{"compound": "a-InGaO (In:Ga = 1:1)", "system": "In atom (bonded to 5 O; 3.51 Å from the defect) at an O vacancy (charge +2; the missing O was bonded to 1 In and 3 Ga; nearest metals Ga at 2.2 Å, Ga at 2.3 Å, Ga at 2.3 Å, In at 2.7 Å and Ga at 3.0 Å)", "method": "HSE06 on r2SCAN geometries", "remark": "such values missed their lab check, which had only other elements; a learned potential made the glass", "¹¹⁵In quadrupolar coupling constant C_Q [MHz]": 279}
{"compound": "amorphous form of In2O3", "system": "In atom (bonded to 6 O; to 5 O without the defect; 2.93 Å from the defect) at interstitial H (charge -1; as a hydroxyl; nearest metals In at 2.4 Å, In at 2.5 Å, In at 2.7 Å, In at 2.9 Å and In at 2.9 Å)", "method": "HSE06 on r2SCAN geometries", "remark": "such values missed their lab check, which had only other elements; a learned potential made the glass; it may ionize in a larger cell; metals trap two of the electrons, and in HSE06 such forms are almost never as stable as charge +1; includes a lasting rearrangement of the glass", "¹¹⁵In quadrupolar coupling constant C_Q [MHz]": 163}
{"compound": "amorphous InGaZnO_x (In/Ga/Zn molar ratio 3/2/1)", "system": "In atom (bonded to 6 O; 2.74 Å from the defect) at interstitial H (charge -1; as a hydroxyl; nearest metals In at 2.6 Å, In at 2.6 Å, Ga at 2.7 Å, In at 2.7 Å and Ga at 3.0 Å)", "method": "HSE06 on r2SCAN geometries", "remark": "such values missed their lab check, which had only other elements; a learned potential made the glass; it may ionize in a larger cell; metals trap two of the electrons, and in HSE06 such forms are almost never as stable as charge +1", "¹¹⁵In quadrupolar coupling constant C_Q [MHz]": -133}
{"compound": "a-InZnO (In:Zn = 1:1)", "system": "In atom (bonded to 6 O; 3.60 Å from the defect) at an O vacancy holding two H (charge 0; as two H on metals; the missing O was bonded to 2 In and 2 Zn; nearest metals Zn at 2.0 Å, In at 2.1 Å, Zn at 2.5 Å, In at 2.7 Å and In at 3.4 Å)", "method": "r2SCAN", "remark": "such values missed their lab check, which had only other elements; a learned potential made the glass; the structure isn't a minimum in HSE06", "¹¹⁵In quadrupolar coupling constant C_Q [MHz]": 205, "η_Q": 0.39}
{"compound": "a-InGaO (In:Ga = 2:1)", "system": "In atom (bonded to 5 O at 2.01 to 2.63 Å), pristine structure from quench run 8", "method": "r2SCAN with semicore states", "remark": "such values missed their lab check, which had only other elements; a learned potential made the glass", "¹¹⁵In quadrupolar coupling constant C_Q [MHz]": -366}
{"compound": "a-InZnO (In:Zn = 2:1)", "system": "In atom (bonded to 6 O; to 5 O without the defect; 2.81 Å from the defect) at an O vacancy (charge 0; the missing O was bonded to 4 In; nearest metals In at 1.7 Å, In at 2.4 Å, In at 2.5 Å, In at 2.8 Å and Zn at 3.7 Å)", "method": "LAK on r2SCAN geometries", "remark": "such values missed their lab check, which had only other elements; a learned potential made the glass; includes a lasting rearrangement of the glass", "¹¹⁵In quadrupolar coupling constant C_Q [MHz]": 331}
{"compound": "amorphous In-Ga oxide (In:Ga = 3:1)", "system": "In atom (bonded to 6 O at 2.10 to 2.46 Å), defect-free, quenched sample 5", "method": "LAK on r2SCAN geometries", "remark": "such values missed their lab check, which had only other elements; a learned potential made the glass; the sign means little, as η is near 1", "¹¹⁵In quadrupolar coupling constant C_Q [MHz]": 197}
{"compound": "amorphous InGaZnO_x (In/Ga/Zn molar ratio 10/1/1)", "system": "In atom (bonded to 6 O at 2.06 to 2.49 Å), pristine structure from quench run 7", "method": "LAK on r2SCAN geometries", "remark": "such values missed their lab check, which had only other elements; a learned potential made the glass", "¹¹⁵In quadrupolar coupling constant C_Q [MHz]": -166}